Zr2Ge (No. 189) by r²SCAN -> modulus of elasticity in shear 73 GPa, Young's modulus 183 GPa
Tb5Ru2O12 (No. 12) by r²SCAN -> modulus of elasticity in shear 75 GPa, Young's modulus 196 GPa
TbFe4Si2 (Pnnm) by r²SCAN -> modulus of elasticity in shear 76 GPa, Young's modulus 191 GPa
Sc8C3OS4 (No. 166) by r²SCAN -> modulus of elasticity in shear 98 GPa, Young's modulus 237 GPa
PrPd2Ga3 (No. 191) by r²SCAN -> modulus of elasticity in shear 55 GPa, Young's modulus 143 GPa
CsAgSn3 (No. 107) by r2SCAN+rVV10 -> modulus of elasticity in shear 18 GPa, Young's modulus 47 GPa
Ag2PbF8 (No. 12) by r2SCAN+rVV10 -> modulus of elasticity in shear 10 GPa, Young's modulus 28 GPa
TiNb4In (No. 65) by r²SCAN -> modulus of elasticity in shear 52 GPa, Young's modulus 140 GPa
Hf5Sn3O (P63/mcm) by r²SCAN -> modulus of elasticity in shear 61 GPa, Young's modulus 159 GPa
SrYCu10 (No. 47) by r²SCAN -> modulus of elasticity in shear 41 GPa, Young's modulus 109 GPa
Ta6S (No. 2) by r²SCAN -> modulus of elasticity in shear 80 GPa, Young's modulus 212 GPa
Rb3FeO3 (No. 12) by r2SCAN+U -> modulus of elasticity in shear 15 GPa, Young's modulus 41 GPa
CrB-type yttrium monosilicide by r2SCAN+rVV10 -> modulus of elasticity in shear 71 GPa, Young's modulus 171 GPa
Ca8MnFe2N8 (C2/m) by r²SCAN -> modulus of elasticity in shear 49 GPa, Young's modulus 122 GPa
BiPtTe (P213) by r²SCAN -> modulus of elasticity in shear 38 GPa, Young's modulus 100 GPa
LaMnSi (No. 129) by r²SCAN -> modulus of elasticity in shear 41 GPa, Young's modulus 100 GPa